compound & symmetry & case & method & remark & result \\
\hline
carbon diselenide & P4$_2$/mnm, #136 & initially P42/mnm & HSE06 hybrid DFT & doubtful: it includes the strain energy of another functional's geometry & ΔE$_f$ 0.73 eV per atom \\
CdPrRbSe$_3$ & Cmcm, #63 & - & DFT (PBEsol) & - & volume 30.5 Å3/atom \\
CrIr3Ru2 & Amm2 & -1% uniaxial strain along [010] & vdW-DF-cx & - & mean density of states in a window of roughly ±0.2 eV centred on E$_F$ 0.763 states/eV per atom \\
Ag$_2$Ca$_3$Sn & P4/mmm, #123 & lattice fixed to that of Ca$_3$Ag$_2$Ga & WC & - & mean density of states in a window of roughly ±0.2 eV centred on E$_F$ 0.509 states/eV per atom \\
AgAuCu4 & C2/m & -1% uniaxial strain along [010] & r2SCAN meta-GGA & - & theoretical band gap 0.00 eV \\
Nb$_2$O$_7$V$_2$ & C2/m, #12 & - & r2SCAN meta-GGA & - & ΔE$_f$ -2.64 eV per atom \\
GaMg$_4$Pb & Fd$\bar{3}$m, #227 & - & MACE-MPA-0 (machine-learned potential) & - & B$_0$ 38 GPa \\
Hg$_8$S$_3$Se$_4$Te & P4/mmm, #123 & - & r2SCAN meta-GGA & - & ΔE$_f$ -0.06 eV per atom \\
Cd$_4$HgS$_4$Te & Imm2, #44 & - & r2SCAN meta-GGA & - & Hill-averaged shear modulus G$_H$ 15.54 GPa; Hill Young's modulus E$_H$ 42.63 GPa; ν (Hill average) 0.372; longitudinal sound velocity v$_l$ (polycrystalline) 3.720 km/s; shear sound speed (polycrystalline) 1.681 km/s \\
Al$_2$NbO$_8$Ta & P2, #3 & - & r2SCAN meta-GGA & - & average of the 6 shortest interatomic distances from the Al site 1.914 angstrom \\
Hf$_2$NbS$_8$Zr & P3m1, #156 & uniaxial strain ε = -0.8% along [1$\bar{1}$00] & r²SCAN+D3(BJ) & - & a-axis lattice constant 3.553 angstrom; unit-cell edge length c 23.43 angstrom; mass per unit volume 5.144 g/cc; average nearest-neighbor distance 2.519 angstrom; minimum distance from Zr to its nearest neighbors 2.536 angstrom; longest Zr bond length in the first coordination shell 2.542 angstrom \\
Mo4S2Te3Se3 & Pm & - & r²SCAN+rVV10 & - & theoretical band gap 0.69 eV \\